Calculations on CoPt7 in Fm-3m with MEAM (force field) yield a ΔH_mix from the Fm3̄m end members Co and Pt of -71.04 meV/atom, a ν_VRH of 0.380, a longitudinal wave velocity of the polycrystalline aggregate of 4.244 km s⁻¹, a S-wave velocity of the polycrystalline material of 1.865 km s⁻¹ and a Debye temperature from elastic constants of 255.8 K.